gaseous Pt(CO)3(PMe3), name: tricarbonyl(trimethylphosphine)platinum; ωB97M-V//ωB97X-D3(BJ); Pt 5d component of the MO emptied upon vertical ionization: 30 %; P 3p component of the MO emptied upon vertical ionization: 24 %; C 2p component of the MO emptied upon vertical ionization: 18 %; O 2p component of the MO emptied upon vertical ionization: 10 %; P 3s component of the MO emptied upon vertical ionization: 6 %; C 2s component of the MO emptied upon vertical ionization: 4 %